Calculated properties

A sheet of InGa2TeSe2 (+2% uniaxial strain in its plane, at right angles to a shortest lattice vector) was studied in PBEsol (remark: doubtful), where its ionization potential equals 5.1 eV.
Within N12-SX, a nanosheet of Al$_{2}$Si$_{2}$P$_{3}$Br$_{3}$ (remark: doubtful) is found to have an ionization potential of 6.6 eV.
Within vdW-DF-cx, a nanosheet of USbAsO$_{6}$ (+3% in-plane biaxial strain) (remark: doubtful) is found to have an ionization potential of 6.4 eV.
A sheet of Sn2ZrS6 was studied in r2SCAN, where its ionization potential equals 7.0 eV.
Within r2SCAN, a nanosheet of CoCrS$_{2}$Br$_{2}$ is found to have an ionization potential of 6.2 eV.
Within HSE06, a nanosheet of VOCl (+4.8% in-plane biaxial strain) (remark: doubtful: this k-mesh is coarse for a metal) is found to have an ionization potential of 7.5 eV.
A sheet of B2NSb was studied in PBEsol, where its ionization potential equals 4.5 eV.
Within HSE06, a sheet of ScSb3Se4Te2 (+2% uniaxial strain in its plane, at right angles to a shortest lattice vector) (remark: doubtful) is found to have an ionization potential of 6.0 eV.
A sheet of Tl2O was studied in PBEsol, where its ionization potential equals 4.9 eV.
A nanosheet of InI$_{3}$ was studied in HSEsol, where its ionization potential equals 7.1 eV.
Within vdW-DF3-opt2, a nanosheet of ordered SnSe$_{0.5}$Te$_{0.5}$ is found to have an ionization potential of 4.3 eV.
Within r2SCAN, a nanosheet of CuCl$_{2}$ (ε$_{yy}$ = +2.4%, other strain components zero, y in-plane and ⊥ shortest lattice vector) is found to have an ionization potential of 7.1 eV.
A nanosheet of ordered Sb$_{2}$S$_{0.5}$Se$_{0.5}$Te$_{2}$ (uniaxial ε = +1% along the shortest lattice translation) was studied in HSE06@PBE (remark: doubtful), where its ionization potential equals 5.1 eV.
Within PBEsol, a nanosheet of InSiTe$_{3}$ (-1.5% in-plane biaxial strain) is found to have an ionization potential of 5.1 eV.
Within LDA, a nanosheet of GaB$_{3}$N$_{2}$P$_{2}$ (uniaxial ΔL/L$_{0}$ = -2% along the in-plane direction orthogonal to a shortest lattice vector) (remark: doubtful: the cell may not be fully relaxed) is found to have an ionization potential of 5.5 eV.
A nanosheet of NpSeO$_{5}$ was studied in PBEsol+U+D3(BJ), where its ionization potential equals 7.3 eV.